Crystal & Space group & System & Functional & Remark & Result \\
\hline
Ti2InN & P63/mmc & Hf substituting for Ti, 1 in 16 & LDA & - & D(E) averaged from about 0.4 eV below to about 0.4 eV above E$_F$ 0.524 states/eV per atom \\
YCu$_3$Al$_2$ & P6/mmm & Cu$_{Al}^{0}$ center, 36-atom supercell & LDA & - & D(E) averaged from about 0.4 eV below to about 0.4 eV above E$_F$ 0.476 states/eV per atom \\
ZrPtIn & F$\bar{4}$3m & Co$_{Pt}$ center, on 1 of 8 sublattice sites & HSE & doubtful: the average over energy may be far from the value at the Fermi level itself, and can even change the other way & D(E) averaged from about 0.4 eV below to about 0.4 eV above E$_F$ 1.008 states/eV per atom \\
HfZrO & P21/c & V substituting for Zr, 1 in 8 & HSEsol & - & D(E) averaged from about 0.4 eV below to about 0.4 eV above E$_F$ 0.276 states/eV per atom \\
IrSn & P-3m1 & Zr substituting for Sn, 1 in 18 & BEEF-vdW & - & D(E) averaged from about 0.4 eV below to about 0.4 eV above E$_F$ 0.429 states/eV per atom \\
MgVF$_6$ & R$\bar{3}$ & - & SOGGA & doubtful: the cells may differ in a second way, such as a distortion that only some of them made, so their differences needn't come from the stated change & D(E) averaged from about 0.4 eV below to about 0.4 eV above E$_F$ 0.510 states/eV per atom \\
SrYGa & P4/nmm & neutral H interstitial, 24-atom cell & r²SCAN & doubtful: the cells may differ in a second way, such as a distortion that only some of them made, so their differences needn't come from the stated change & D(E) averaged from about 0.4 eV below to about 0.4 eV above E$_F$ 0.451 states/eV per atom \\
lanthanum vanadite & Pnma & H$_{O}$ center (5-fold site), on 1 of 24 sublattice sites & GGA-PBEsol & not the ground state & D(E) averaged from about 0.4 eV below to about 0.4 eV above E$_F$ 0.474 states/eV per atom; spin polarisation near the Fermi level 79.68 %; total spin magnetic moment of the cell 16.96 Bohr magnetons; maximum site-projected spin moment 1.613 Bohr magnetons \\
Pt$_2$Bi$_3$Te & P$\bar{3}$ & Br$_{Te}$ center, on 1 of 6 sublattice sites & r2SCAN+SOC & - & D(E) averaged from about 0.4 eV below to about 0.4 eV above E$_F$ 0.432 states/eV per atom \\
ZrTiTe$_4$ & P2/m & Bi$_{Te}$ center (next to 1 Ti and 2 Zr), on 1 of 16 sublattice sites & r²SCAN & - & D(E) averaged from about 0.4 eV below to about 0.4 eV above E$_F$ 0.407 states/eV per atom \\
NbMo$_7$ & R$\bar{3}$m & B$_{i}^{0}$ center, 32-atom supercell & r2SCAN+D3(BJ)-ATM & - & D(E) averaged from about 0.4 eV below to about 0.4 eV above E$_F$ 0.552 states/eV per atom \\
chromium & Pm$\bar{3}$n & - & r²SCAN & - & D(E) averaged from about 0.4 eV below to about 0.4 eV above E$_F$ 0.723 states/eV per atom \\
MnGaGe & P4/nmm & vanadium on the gallium site, on 1 of 8 sublattice sites & GGA-PBEsol & doubtful & D(E) averaged from about 0.4 eV below to about 0.4 eV above E$_F$ 0.529 states/eV per atom; spin polarisation near the Fermi level -34.18 %; total spin magnetic moment of the cell 11.33 Bohr magnetons; maximum site-projected spin moment 1.994 Bohr magnetons \\
Pt$_5$PdTe$_{12}$ & C2/m & Vac$_{Pt}^{0}$ center (site 2 of 3), 36-atom supercell & rVV10 & - & D(E) averaged from about 0.4 eV below to about 0.4 eV above E$_F$ 0.457 states/eV per atom \\
Fe$_2$Pd & Fd$\bar{3}$m & Vac$_{Fe}^{0}$ center, 24-atom supercell & r²SCAN & - & D(E) averaged from about 0.4 eV below to about 0.4 eV above E$_F$ 0.568 states/eV per atom; spin polarisation near the Fermi level -54.69 %; total spin magnetic moment of the cell 45.65 Bohr magnetons; maximum site-projected spin moment 3.012 Bohr magnetons \\
Al5N4As & Cm & neutral Al vacancy (next to 3 N), 30-atom cell & r²SCAN & - & D(E) averaged from about 0.4 eV below to about 0.4 eV above E$_F$ 0.194 states/eV per atom \\